compound, symmetry, system, method, result
orthorhombic Pd5Ni4, "Immm, no. 71", +2% strain applied along the [100] axis, r²SCAN, DOS near E_F (about ±0.2 eV) 0.902 states/eV per atom; degree of spin polarisation around E_F -70.81 %; largest on-site spin moment 1.015 μ_B; strain energy 2.110 meV/atom; uniaxial stress (tension positive) 2.639 GPa
half-Heusler TiPtSn, -, -, GGA-PBEsol, Voigt–Reuss–Hill shear modulus 60.74 GPa; aggregate Young's modulus Y (VRH) 160.8 GPa; elastic tensor component C11 217.1 GPa; elastic tensor component C12 118.9 GPa; elastic tensor component C44 70.04 GPa
monoclinic AuSi4Sb2, "C2/m, no. 12", +1% (001) biaxial strain, HISS, atomic volume 21.6 A^3/atom
tetragonal Co4Pd3, "I4/mmm, no. 139", -, GGA-PBEsol, atomic volume 12.3 A^3/atom